Task: estimate the PET-OMat-S+D3(BJ) (machine-learned potential) result for a (11-20)-oriented surface of rhombohedral Al1 N4 Y3 (R-3m) (d<sub>slab</sub> = 5.0 Å).
Answer: specific surface energy 2.5 J/m²

Q: What does r²SCAN+D3(BJ) give for a two-dimensional structure of monoclinic Hf1 Se2 Sn1 Te2 (Pm) (2 monolayers)?
A: The cleavage energy is 0.3 J/m².

Q: What does PBE give for a (100)-oriented surface of monoclinic Ge1 Si3 Ti2 (C2) (d<sub>slab</sub> = 8.5 Å)?
A: The average nearest-neighbour interatomic distance is 2.556 Å, the film thickness (nucleus to nucleus) is 6.575 Å and the minimum atomic pair distance r<sub>min</sub> is 2.507 Å.

Q: What does r²SCAN+D3(BJ) give for a two-dimensional structure of trigonal In2 S1 Se1 (P-3m1) (2 monolayers)?
A: The calculated minimum direct energy gap is 1.717 eV.

Q: What does PBEsol give for the neutral In vacancy (V<sub>In</sub>) (site 1 of 2) in rhombohedral Al1 In2 O6 Sc1 (R3) (40-atom simulation cell, with respect to the elemental phases)?
A: The formation enthalpy is 8.2 eV.

Q: What does GLLB-SC give for monoclinic Ge2 S1 Se1 (P2<sub>1</sub>/m)?
A: The electron band mass is 0.27 m₀.

Q: What does PBEsol give for a (0001)-oriented surface of trigonal Te (d<sub>slab</sub> = 6.0 Å)?
A: The IP is 5.4 eV.
As measured, Te (P3121) has an ionisation energy of 4.9 eV (sum of gap and electron affinity).

Q: What does PBEsol give for a (110)-oriented surface of L10 PtNi (P4/mmm) (d<sub>slab</sub> = 7.6 Å)?
A: The vacuum work function is 5.4 eV.